{"formula": "a-GaZnO (Ga:Zn = 1:5)", "case": "Zn atom (bonded to 4 O; 3.24 Å from the defect) at an O vacancy (charge +2; the missing O was bonded to 2 Ga and 1 Zn; nearest metals Zn at 2.3 Å, Ga at 2.9 Å, Ga at 2.9 Å, Zn at 3.0 Å and Zn at 3.2 Å)", "xc": "r2SCAN meta-GGA", "remark": "such values missed their lab check; a learned potential made the glass; includes a lasting rearrangement of the glass; the sign means little, as η is near 1", "C_Q(⁶⁷Zn) [MHz]": 31.4, "electric field gradient asymmetry parameter": 0.96}